Simulation summary

Si-doped β-Ga₂O₃ (C2/m, 1.67% of Ga sites substituted, 6.3×10²⁰ cm⁻³), periodic array of neutral dopants, site beside 4 O, at the undoped r2SCAN lattice, no spin-orbit coupling; LAK on r2SCAN geometries (remark: not checked against measurements); dopant-induced VB edge shift (host-core reference): -0.018 eV; unfolded spectral weight of the valence band maximum: 97 %; Si-projected weight of the valence-band edge: 0.0 %; shift of the conduction band minimum on doping, referenced to the host atomic cores: -0.024 eV; spectral weight PKm(k) of the conduction band edge state: 100 %; Si contribution to the conduction band minimum: 0.4 %
AlN in P6₃mc, No. 186, cleavage through a sheet of In on Al sites in the (10-10) plane, wurtzite structure, 1.62 In per nm² or 1 per 4 primitive cells of the plane, neutral cell, cut between atomic planes 1.79 Å apart, with Al and N outermost on both sides; HSE06 on r2SCAN geometries (remark: not checked against measurements; may depend on the slab's thickness); change in relaxed cleavage energy per indium atom (energy of segregation from the crystal to the cleaved surface, negative means embrittlement): -0.60 eV; relative change in relaxed W_sep vs. the pure crystal: -3.3 %; relaxed work of separation W_sep (both surfaces combined): 4.52 J/m^2
amorphous InGaZnO4 of low density (5.53 g/cm³), O atom (bonded to 2 In and 1 Ga at 1.84 to 2.11 Å), defect-free, quenched sample 8; r2SCAN with semicore states (remark: such values missed their lab check; a learned potential made the glass); oxygen-17 quadrupolar coupling C_Q: 5.40 MHz
gas-phase reaction RuO4 + Si(OH)(NH2)3 → RuO3(OSi(NH2)3)(OH), second reactant: a molecular model of a silanol on nitride; surface modeled: silicon nitride; transition-state theory with Eckart tunneling on CCSD(T)//ωB97X-D3(BJ) (remark: not checked against measurements; its basis overbinds saddles with such heavy atoms, so the barrier is probably too low); log10(k∞/cm³ molecule⁻¹ s⁻¹) at 100 °C: -29.9; log10(k∞/cm³ molecule⁻¹ s⁻¹) at 200 °C: -26.8; log10(k∞/cm³ molecule⁻¹ s⁻¹) at 300 °C: -24.8; log10(k∞/cm³ molecule⁻¹ s⁻¹) at 400 °C: -23.3
gas-phase reaction SnH3(NMe2) → SnH2 + HNMe2; ωB97M(2)//PBE0-D3(BJ) (remark: not checked against measurements); one-step enthalpic barrier at 298 K: 187.8 kJ/mol
2H-WS₂, hydrogen interstitial (Hᵢ), 2H polytype, at the measured lattice, charge 0, Cs symmetry, local vibrational mode: the highest of 4, mainly a stretch of S-H; RPBE (remark: rough, as the stretch pulls hard on its neighbours); harmonic frequency ω: 1726 1/cm
Si-O bond-breaking step in wet etching of Sn silicate by aqueous OH⁻ (cluster model Si(OH)₃-OSn(OH)₃), 3 further explicit waters, etchant at 1 mol/L, associative path; LC-ωPBE-D3(BJ)/SMD//B3LYP-D4 (remark: this method missed its lab check; the metal has fewer neighbors than in many solids, so may react far more easily than its film; the metal may hold too few waters; forms with a further bridge, which can be much lower, were left out); free energy of activation ΔG_act (25 °C, max. rise from reactants or any prior minimum): 92.0 kJ/mol; lg(k/s⁻¹) per bond from Eyring theory at 25 °C and c(etchant) = 1 mol/L: -3.3
reaction H₂O* + I* → HI* + OH* on the Co/Si-terminated CoSi(100) surface; RPBE//rev-vdW-DF2; ΔE‡ from the separately adsorbed reactants: 0.77 eV
hydroxylated monoclinic ZrO₂(1̄11) with 4.5 bridging OH nm⁻², reaction O-H* + Ru(tmm)(CO)3 → O-Ru(CO)3(tmm·H)* (Ru(tmm)(CO)3 = tricarbonyl(trimethylenemethane)ruthenium) at a full inhibitor layer of butanethiol (bound by BuSH + OH* → C4H9S* + H2O; 3.0 per nm²), less one molecule per cell,, 1.33 nm² cell; r2SCAN+rVV10 (remark: not checked against measurements; an unconfirmed saddle); ETS relative to the separated reactants: 0.64 eV; barrier height measured from the adsorbed state: 1.60 eV; ETS(inhibited) − ETS(uninhibited), each at its best site: 0.41 eV
wurtzite Al0.67Sc0.33N with Si on 12.5% of the cation sites and compensating vacancies on 4.17% of the cation sites, stress-free, one quasi-random Al24Sc16Si6N48 cell, lowest unconstrained path found for polarization reversal in 48 formula units; PBEsol (remark: not checked against measurements); activation barrier for ferroelectric switching: 36.3 meV per formula unit
two-atom system of uncharged Cl and Cu in free space, lowest electronic state found, relative to the separate atoms; scalar-relativistic r2SCAN (remark: not checked against measurements); V(r = 1.1 Å): 36.59 eV; V(r = 1.2 Å): 21.87 eV; V(r = 1.3 Å): 12.15 eV; V(r = 1.4 Å): 5.770 eV; V(r = 1.5 Å): 1.664 eV; V(r = 1.6 Å): -0.904 eV
reaction Al(iPr-amd)I* → AlI* + iPr-amd* on Al-terminated θ-CuAl2(001), iPr-amd: N,N'-diisopropylacetamidinate; rev-vdW-DF2 (remark: this method puts whole depositions too far uphill); ΔEr (each adsorbed species calculated separately): 0.10 eV
amorphous In-Ga-Zn oxide (In:Ga:Zn = 4:2:3), O atom (bonded to 1 In, 1 Ga and 1 Zn; 2.91 Å from the defect) at an O vacancy (charge 0; the missing O was bonded to 3 In; nearest metals In at 1.6 Å, In at 2.0 Å, In at 2.2 Å, Ga at 3.0 Å and Zn at 3.2 Å); r2SCAN (remark: such values missed their lab check; a learned potential made the glass; the sign means little, as η is near 1); oxygen-17 quadrupolar coupling C_Q: -5.07 MHz; asymmetry parameter η of the electric field gradient tensor: 0.94
diamond cubic Si in Fd3̄m, No. 227, substitutional tantalum atom (Ta_Si), charge -1, spin 1, about Td symmetry, nucleus: Ta with 4 Si at 2.49 Å, part of the defect and with the most spin; HSE06 (remark: transition-metal guests' couplings missed their lab check; much of the isotropic part may be the PAW potential's error; the PAW potential made test molecules' isotropic parts too large; the orbital term is left out, and may be large; the isotropic part lacks core polarization; in a test radical the isotropic part was over 25% off the all-electron value); isotropic part a_iso of the ¹⁸¹Ta hyperfine tensor: -85.9 MHz
α-quartz SiO2(0001) with 9.7 geminal silanols per nm², etch step (*O)SiF3 + CF4(g) → *OCF3 + SiF4(g) (CF4 breaking the last Si-O back bond; once the site has reacted with 1 HF), 1.44 nm² cell; r2SCAN+rVV10; d(O–C) of the new bond in the product: 1.31 angstrom
the aqueous cleavage of the Si-O bond of Si(OH)2F-OH by H3PO4, 3 further explicit waters, etchant at 1 mol/L, associative path; LC-ωPBE-D3(BJ)/SMD//B3LYP-D4 (remark: this method missed its lab check); ΔG(separated reactants → reactant complex) at 25 °C: 15.6 kJ/mol; relative Gibbs energy of TS1 (Si-O formation, 25 °C, separated reactants taken as zero): 39.1 kJ/mol; Gibbs free energy of the first intermediate (adduct) relative to the separated reactants at 25 °C: 24.9 kJ/mol; Gibbs free energy change from the separated reactants to the second intermediate, an adduct, at 25 °C: 33.5 kJ/mol; TS3 free energy vs. free reactants (Si-O bond rupture, 25 °C): 46.6 kJ/mol; free energy of the product complex with respect to the isolated reactants at 25 °C: 15.2 kJ/mol